First-principles data

Q: What does r²SCAN give for Cd6Co (R-3) (remark: doubtful: the cell isn't fully relaxed)?
A: The min. optical phonon freq. at Γ (imag. as negative) is -161.4 cm-1.

Q: What does PET-OMat-S (machine-learned potential) give for Li2MgCdN2 (R3m)?
A: The min. optical phonon freq. at Γ (imag. as negative) is 156.7 cm-1.

Task: estimate the PET-OMat-S (machine-learned potential) result for LuHfN2 (R-3m, no. 166).
Answer: min. optical phonon freq. at Γ (imag. as negative) 113.7 cm-1

Task: estimate the PET-OMAD-S+D3(BJ) (machine-learned potential) result for C2H3N (P21/c) (at 6 GPa).
Answer: min. optical phonon freq. at Γ (imag. as negative) 79.14 cm-1

Task: estimate the PET-MAD-S 1.6 (machine-learned potential) result for ZrAgZn (P-62m, no. 189).
Answer: min. optical phonon freq. at Γ (imag. as negative) 64.44 cm-1

Task: estimate the PET-OMAD-S+D3(BJ) (machine-learned potential) result for In6Se5S (P3m1).
Answer: min. optical phonon freq. at Γ (imag. as negative) 19.11 cm-1

Q: What does PET-OMAD-S (machine-learned potential) give for InZr4TiN4 (Cm)?
A: The min. optical phonon freq. at Γ (imag. as negative) is 129.1 cm-1.

Task: estimate the rVV10 result for C3Cl3BrN2S3 (P21/m, no. 11).
Answer: min. optical phonon freq. at Γ (imag. as negative) 42.91 cm-1

Task: estimate the PET-MAD-S 1.6 (machine-learned potential) result for In2SiSTe2 (P3m1, no. 156).
Answer: min. optical phonon freq. at Γ (imag. as negative) 55.73 cm-1

Q: What does SevenNet-l3i5 (machine-learned potential) give for HgGaAlSe3Te (P1, no. 1)?
A: The min. optical phonon freq. at Γ (imag. as negative) is 37.74 cm-1.

Q: What does PET-MAD-S 1.6 (machine-learned potential) give for HgCd2SnS4 (Cmmm, no. 65)?
A: The min. optical phonon freq. at Γ (imag. as negative) is 50.96 cm-1.

Q: What does PET-MAD-S 1.6 (machine-learned potential) give for Cs2NbCl4I2 (I4/mmm)?
A: The min. optical phonon freq. at Γ (imag. as negative) is 19.54 cm-1.